AlCoNiTa (space group F-43m) (1:1 superlattice) was studied in DFT (LDA), where its S-wave velocity of the polycrystalline material equals 2.178 km s⁻¹ and its Debye temperature from elastic constants equals 315.9 K.
Within PBE0-1/3, BSiGeAs (space group I212121) (1 + 1 superlattice) is found to have a theoretical energy band gap of 1.7 eV.
Within DFT-r2SCAN, CNbTi (space group P3m1) (1:1 superlattice) is found to have a crystal density of 6.246 g cm⁻³, an average distance from each atom to its closest neighbor of 2.153 Å, an a of 3.083 Å, a cell length c of 4.934 Å, an avg. distance from Ti to its 3 NNs of 2.135 Å and an avg. distance from Nb to its 3 NNs of 2.187 Å.
Within BLYP, BeCaHSb (space group P3m1) (remark: doubtful: it includes the strain energy of another functional's geometry) is found to have a heat of formation of -0.6 eV/atom.
Within DFT-r2SCAN, AlGa2Ir2La2 (space group Cm) is found to have a mean nearest-neighbour (NN) separation for lanthanum of 3.042 Å.
NaTiS2 (space group P-3m1) was studied in DFT (LDA) (remark: doubtful: it includes the strain energy of another functional's geometry), where its heat of formation equals -1.5 eV/atom.
FeNi4Pd (space group P-3m1) (1:1 superlattice) was studied in DFT (LDA), where its magnetic moment equals 0.9 μB per atom.
wurtzite GaN (space group P6_3mc) was studied in DFT-r2SCAN, where its bulk modulus equals 194 GPa. In experiments on it, the bulk modulus is 200 GPa (recommended rounded value).